Calculated properties

Task: estimate the HSE result for monoclinic SrEuN4 in C2.
Answer: calculated band gap 0.0 eV

Q: What does r2SCAN+rVV10 give for orthorhombic BaCaMgAsP in Cmc21?
A: The mean Bader charge (Ba) is 1.34 e, the mean Bader charge (Ca) is 1.40 e, the mean Bader charge (Mg) is 1.57 e, the mean Bader charge (As) is -2.14 e and the mean Bader charge (P) is -2.16 e.